Calculated properties

1. CH2CO adsorbed on Ir(111): detailed balance with unit sticking on r²SCAN+rVV10//rev-vdW-DF2 (remark: the same calculation in rev-vdW-DF2 missed its lab check on binding energies) log10 of the desorption rate constant in s⁻¹ (200 °C) -4.2, log10 of the desorption rate constant in s⁻¹ (300 °C) -0.3, log10 of the desorption rate constant in s⁻¹ (400 °C) 2.4